Calculated properties

KPb2PCl2 (space group P-6m2, no. 187), at 6 gigapascals by DFT-PBEsol => frequency of the lowest Γ-point optical mode (negative values denote imaginary frequencies) 55.35 cm-1